DFT results

SnSi3Ge4 (#42), Sn_{Ge}⁰ center (site 4 of 4), 32-atom simulation cell, with respect to the elemental phases / DFT (PBEsol) / defect formation energy: 0.48 eV
Y3Ir7Ni2 (C2/m), neutral Y vacancy (20-fold site), 36-atom cell, from the pure elements / DFT (r2SCAN) / defect formation energy: 5.58 eV
Mg9LaRh3 (#2), Rh_{Mg}⁰ center (next to 8 Mg and 2 Rh), 26-atom simulation cell, with respect to the elemental phases / MACE-MPA-0 (machine-learned potential) / defect formation energy: -0.85 eV
Li4RuH6 (R-3c), neutral H vacancy, 44-atom cell, from the pure elements / r²SCAN+rVV10 (remark: doubtful: it includes the strain energy of another functional's geometry) / defect formation energy: 1.67 eV
Ga2Al3As4Sb (#44), F_{i}⁰ center, 30-atom simulation cell, with respect to the elemental phases / PET-MAD-S 1.6 (machine-learned potential) / defect formation energy: -3.07 eV
Au2Al (#36), Vac_{Au}⁰ center (10-fold site), 36-atom supercell, Al-rich conditions / hybrid DFT (HSE06) (remark: doubtful: it includes the strain energy of another functional's geometry) / defect formation energy: 0.38 eV
NbVB (#139), Va_{Nb}⁰ center, 30-atom simulation cell, with respect to the elemental phases / vdW-DF3-opt1 (remark: doubtful: it includes the strain energy of another functional's geometry) / defect formation energy: 5.85 eV
Zn4Se3Te (#38), Vac_{Se}⁰ center (site 2 of 2), 32-atom simulation cell, with respect to the elemental phases / SevenNet-l3i5 (machine-learned potential) / defect formation energy: 3.30 eV
Mg6IrBi2 (#157), Bi_{Mg}⁰ center (9-fold site), 27-atom simulation cell, with respect to the elemental phases / mBEEF (remark: doubtful: it includes the strain energy of another functional's geometry) / defect formation energy: 0.57 eV
CaMg2Cu2 (I4/mmm), neutral Cu interstitial, 25-atom cell, from the pure elements / r²SCAN+D3(BJ) / defect formation energy: 1.11 eV
SrRh6Ge3Si (#187), Vac_{Ge}⁰ center, 33-atom simulation cell, with respect to the elemental phases / PET-OMat-S (machine-learned potential) / defect formation energy: 3.10 eV
SrCuTiH6 (#216), Ti_{Sr}⁰ center, 36-atom simulation cell, with respect to the elemental phases / BLYP (remark: doubtful: it includes the strain energy of another functional's geometry) / defect formation energy: 1.10 eV
Ti2IrRh9 (#123), Vac_{Rh}⁰ center (site 4 of 4), 48-atom simulation cell, with respect to the elemental phases / hybrid DFT (HSE06) (remark: doubtful: it includes the strain energy of another functional's geometry) / defect formation energy: 2.84 eV
GaAl3Sb4 (#25), Sb_{Al}⁰ center (site 2 of 2), 32-atom simulation cell, with respect to the elemental phases / DFT (r2SCAN) / defect formation energy: 2.05 eV
La4HfZrO10 (#38), Vac_{O}⁰ center (next to 1 Hf), 48-atom simulation cell, with respect to the elemental phases / DFT (PBEsol) / defect formation energy: 6.49 eV
In3Se2S (#156), Vac_{In}⁰ center (site 1 of 6), 36-atom simulation cell, with respect to the elemental phases / r²SCAN+D3(BJ)-ATM / defect formation energy: 3.24 eV
Ag3Zn4Al4 (#2), Zn_{Al}⁰ center (next to 4 Ag, 3 Al and 5 Zn), 33-atom simulation cell, with respect to the elemental phases / optB88-vdW (remark: doubtful: it includes the strain energy of another functional's geometry) / defect formation energy: -0.04 eV
Hf5Zn (#123), Hf_{i}⁰ center, 24-atom supercell, Zn-rich conditions / DFT (r2SCAN) / defect formation energy: 4.36 eV
La2Ni3IrSn4 (P-4m2), neutral La vacancy, 30-atom cell, from the pure elements / DFT (r2SCAN) / defect formation energy: 4.34 eV
HfPt4Se9Te (P3m1), neutral Se vacancy (site 1 of 9), 45-atom cell, from the pure elements / r²SCAN+D3(BJ) / defect formation energy: 2.07 eV
HgZnSSe (Cm), neutral S-on-Se antisite (site 3 of 3), 48-atom cell, from the pure elements / PET-OMat-S+D3(BJ) (machine-learned potential) / defect formation energy: -0.30 eV
InAlSe2 (#160), O_{i}⁰ center, 28-atom simulation cell, with respect to the elemental phases / SCAN+rVV10 (remark: doubtful: it includes the strain energy of another functional's geometry) / defect formation energy: -2.96 eV
RbPbAs (#186), Vac_{Pb}⁰ center, 24-atom simulation cell, with respect to the elemental phases / DFT (r2SCAN) / defect formation energy: 2.49 eV
La2Zn4SnGe3 (#115), Vac_{Zn}⁰ center (site 3 of 3), 30-atom simulation cell, with respect to the elemental phases / PET-OMat-S (machine-learned potential) / defect formation energy: -0.35 eV
MgTi5 (#187), Vac_{Ti}⁰ center (site 2 of 3), 24-atom supercell, Ti-rich conditions / PET-OMat-S (machine-learned potential) / defect formation energy: 2.13 eV
YPdAuAg (#119), Vac_{Y}⁰ center, 32-atom simulation cell, with respect to the elemental phases / r²SCAN+SOC (remark: doubtful: it includes the strain energy of another functional's geometry) / defect formation energy: 3.01 eV
VZn7 (#225), Zn_{V}⁰ center, 32-atom supercell, V-rich conditions / DFT (PBEsol) (remark: doubtful) / defect formation energy: 0.82 eV
Mg4STe3 (Pmm2), neutral Te vacancy (site 1 of 2), 32-atom cell, from the pure elements / hybrid DFT (HSE06) / defect formation energy: 3.82 eV
Nb5WCN5 (#8), Vac_{Nb}⁰ center (site 1 of 5), 36-atom simulation cell, with respect to the elemental phases / PET-OMat-S (machine-learned potential) / defect formation energy: 1.60 eV
Mn4FeGe3 (#162), Vac_{Ge}⁰ center, 32-atom simulation cell, with respect to the elemental phases / DFT (r2SCAN) / defect formation energy: 1.90 eV
ScGaAl6N8 (Pm), neutral Ga-on-Al antisite (site 2 of 6), 32-atom cell, from the pure elements / hybrid DFT (HSE06) (remark: doubtful: it includes the strain energy of another functional's geometry) / defect formation energy: 1.86 eV
Zr3Ni2Si4 (C2/m), neutral Si vacancy (4-fold site), 27-atom cell, from the pure elements / r²SCAN+rVV10 / defect formation energy: 3.33 eV